## OH-functionalized silicon (111) with a single Si-OH bond at each outermost atom, etch step (*Si)3Si(OH) + HCl(g) → (*Si)3SiCl + H2O(g) (HCl replacing OH), computational cell spanning 1.15 nm² in the surface plane
transition-state theory on rev-vdW-DF2//r2SCAN+rVV10 results
remark: r2SCAN+rVV10 missed its lab check on barriers; a higher saddle may lie on the way; the saddle covers only a later part of the step
log10 of the elementary-step rate constant in s⁻¹ from the adsorbed state at T = 25 °C: 2.3
log10 of the elementary-step rate constant in s⁻¹ from the adsorbed state at T = 250 °C: 6.8
log10 of the elementary-step rate constant in s⁻¹ from the adsorbed state at T = 600 °C: 9.2

## α-cristobalite SiO2(101) with 4.9 single silanols per nm², reaction O-H* + SiCl4 + MeNH2 → O-SiCl3* + MeNH2·HCl (first ligand exchange), 1.63 nm² cell
transition-state theory on r2SCAN+rVV10 results
remark: this method missed its lab check on barriers
log10 surface reaction rate constant (s⁻¹, from the adsorbed state, 100 °C): 5.3
log10 surface reaction rate constant (s⁻¹, from the adsorbed state, 200 °C): 6.5
log10 surface reaction rate constant (s⁻¹, from the adsorbed state, 300 °C): 7.3
log10 surface reaction rate constant (s⁻¹, from the adsorbed state, 400 °C): 7.9